DFT results

Crystal  Symmetry  Theory  Largest spin moment on one atom [μB]
TlMn8O13  R-3  PBE+U  4.040